r2SCAN+rVV10 predicts that TaSe2 (space group P-6m2) has a vertical distance between the top and bottom atoms of a layer of 3.33 Å, a relaxation strain of the exfoliated layer of 0.0 %, a bulk interlayer spacing of 6.47 Å and a closest interlayer contact distance of 3.70 Å. r2SCAN+rVV10 predicts that In2HfF6 (space group P-3m1) has a vertical distance between the top and bottom atoms of a layer of 5.44 Å, a relaxation strain of the exfoliated layer of 0.5 %, a bulk interlayer spacing of 6.37 Å and a closest interlayer contact distance of 3.43 Å. r2SCAN+rVV10 predicts that Mn2PdTe6 (space group P-31m) has a vertical distance between the top and bottom atoms of a layer of 3.11 Å, a relaxation strain of the exfoliated layer of -4.1 %, a bulk interlayer spacing of 5.65 Å and a closest interlayer contact distance of 3.57 Å. r2SCAN+rVV10 predicts that PtSe4 (space group P21/c) has a vertical distance between the top and bottom atoms of a layer of 3.80 Å, a bulk interlayer spacing of 6.64 Å and a closest interlayer contact distance of 3.34 Å. r2SCAN+rVV10 gives Ni2MnTe6 (space group C2/m) a vertical distance between the top and bottom atoms of a layer of 3.15 Å, a bulk interlayer spacing of 5.96 Å and a closest interlayer contact distance of 3.71 Å. r2SCAN+rVV10 gives GeAs (space group R3m) a vertical distance between the top and bottom atoms of a layer of 4.70 Å, a relaxation strain of the exfoliated layer of -0.3 %, a bulk interlayer spacing of 7.86 Å and a closest interlayer contact distance of 3.84 Å. r2SCAN+rVV10 predicts that ordered CaBr0.5Cl1.5 (space group R-3m) has a vertical distance between the top and bottom atoms of a layer of 3.29 Å, a relaxation strain of the exfoliated layer of -0.7 %, a bulk interlayer spacing of 5.83 Å and a closest interlayer contact distance of 3.73 Å. r2SCAN+rVV10 gives NbSe3 (space group Cmcm) a vertical distance between the top and bottom atoms of a layer of 6.16 Å, a bulk interlayer spacing of 9.38 Å and a closest interlayer contact distance of 3.68 Å.